Computed values

MnSn3O (Pm-3m) | r2SCAN | density of states within about 0.2 eV of the Fermi energy: 0.411 states/eV per atom | spin polarisation near the Fermi level: -18.19 % | maximum atom-resolved spin moment: 4.640 μ_B